With TM, we obtain for a nanosheet of ordered SnS1.5Te0.5 in Pmc2_1, #26 (1-layer slab) (remark: doubtful: it includes the strain energy of another functional's geometry) a formation energy from the elements of -0.40 eV atom⁻¹.
Calculations on ordered CaPtSi0.75Ge0.25 in R3, #146 with DFT (LDA) (remark: doubtful: it includes the strain energy of another functional's geometry) yield a formation energy from the elements of -0.96 eV atom⁻¹.
Calculations on Al2S2Se in C2/m, #12 with r²SCAN+D3(BJ) yield a formation energy from the elements of -1.16 eV atom⁻¹.
With GAM, we obtain for Ag6AuCu3 in C2, #5 (remark: doubtful: it includes the strain energy of another functional's geometry) a formation energy from the elements of 0.11 eV atom⁻¹.